Computed values

Formula & Symmetry & Theory & Calculated minimum vertical band gap [eV] \\
\hline
ScYAlN3 & P3m1 & GW (G0W0@PBE) & 2.353 \\
MgO$_2$Sn & P4/nmm, tetragonal & LDA & 1.549 \\